Formula	Symmetry	Case	Method	V/N [Å³ per atom]
ScPb2NbO6	Pmm2	+1.6% uniaxial strain along [010]	TPSS	14.0
CrMoO6	P4/mbm	-	DFT-PBEsol	12.0
C3Si5	Pm	+2% uniaxial strain along [100]	MEAM (force field)	12.8
Mg14InSb	P-6m2	-	MACE-MPA-0 (machine-learned potential)	22.9